m-HfO₂, Al atom occupying a Hf lattice site next to an O monovacancy (AlHf–VO), charge 0, spin 1/2, on the O site with 3 Hf at a mean 2.08 Å, about C1 symmetry, nucleus: Hf with 6 O at 2.03 to 2.25 Å, 3.41 Å from the atom with the most spin by r2SCAN on HSE06 geometries => Voronoi atomic spin population ρ 0.234 electrons